r2SCAN predicts that Ag3PdF8 (space group R-3m, rhombohedral) has a colour CIELAB (L*) of 50, a colour CIELAB (a*) of -9, a colour CIELAB (b*) of 9 and a colour CIELAB (C*) of 13.
r2SCAN shifted to the HSE06 gap gives SrZnF6 (space group P-1, triclinic) a refractive index at 589 nm (at 42° from c) of 1.61, a refractive index at 589 nm (at 22° from b) of 1.81 and a refractive index at 589 nm (at 28° from a) of 2.76.
HSE06 predicts that K2Cu3PdF12 (space group C2, monoclinic) has a sizes of the largest moments within atomic spheres (Cu) of 0.82 μB.
r2SCAN predicts that Tb2Cr2C3 (space group C2/m, monoclinic) has a mean Bader basin volume (Tb) of 16.2 Å³, a mean Bader basin volume (Cr) of 10.7 Å³ and a mean Bader basin volume (C) of 13.7 Å³.
r2SCAN gives Ca2YNi9 (space group R-3m, rhombohedral) a volume of 14.1 Å³/atom.
r2SCAN gives SmRh4B4 (space group P4_2/nmc, tetragonal) an electrons per atom (filled shells, Sm 5d) of 2.0, a band centre from the Fermi level (filled shells, Sm 5d) of -3.55 eV, an electrons per atom (filled shells, Rh 4d) of 8.1, a band centre from the Fermi level (filled shells, Rh 4d) of -3.51 eV, an electrons per atom (filled shells, B 2p) of 2.4 and a band centre from the Fermi level (filled shells, B 2p) of -4.64 eV.
r2SCAN predicts that RuRh2Pt (space group I4/mmm, tetragonal) has a states at Fermi level with spin-orbit coupling of 1.04 per eV per atom and a cohesive energy with spin-orbit coupling of 5.45 eV/atom.
r2SCAN gives BiSc4Se3 (space group Pmmm) a bulk modulus of 79 GPa.